Compound, Symmetry, Case, Method, Remark, Result
a-Al2O3/a-InGaZnO4 stack, -, Ga atom (bonded to 5 O at 1.87 to 2.10 Å; 1.1 Å into the amorphous InGaZnO4 from the interface) in a stack, r2SCAN ΔSCF on HSE06 geometries, atoms' shifts narrowly missed their lab check; one small model of the interface, core-level Ga 2p binding-energy shift (relative to the mean line inside the amorphous InGaZnO4) 0.26 eV
MoO2Cl2 + Si2H6 → MoH(O)2Cl + SiH3SiH2Cl ligand-exchange transition state in the gas phase, -, along the singlet reaction coordinate, ωB97X-D3(BJ), -, Mo-Cl distance (breaking bond) 2.50 Å; Mo-Cl Mayer bond order (breaking bond) 0.56; Si-H distance (breaking bond) 1.74 Å; Si-H Mayer bond order (breaking bond) 0.38; Mo-H distance (forming bond) 1.77 Å; Mo-H Mayer bond order (forming bond) 0.52
rutile titanium dioxide, "P42/mnm, No. 136", Nb_Ti, HSE06, this method missed its lab check on levels, zero phonon line (hole capture at charge 0) 3.15 eV; relaxation energy (hole capture at charge 0) 1.01 eV; mean phonon energy (hole capture at charge 0) 80 meV; lower bound on the Huang Rhys factor (hole capture at charge 0) 12.7; classical barrier to nonradiative capture (hole capture at charge 0) 1.13 eV; emission peak if radiative (hole capture at charge 0) 2.14 eV
monoclinic HfO2, P21/c, "interstitial N, net spin 1 μB at charge 0 and 0 μB at charge -1", HISS, this method missed its lab check, transition level above valence band (0/-1) 3.23 eV; transition level below conduction band (0/-1) 3.34 eV